First-principles data

crystal & symmetry & theory & remark & mixing energy relative to Pd$_4$Pt$_2$Si$_3$ and Ni$_4$Pt$_2$Si$_3$ in the Amm2 structure [meV atom⁻¹] \\
\hline
NiPd$_3$Pt$_2$Si$_3$ & Amm2, No. 38 & WC & doubtful: it includes the strain energy of another functional's geometry & -20.07 \\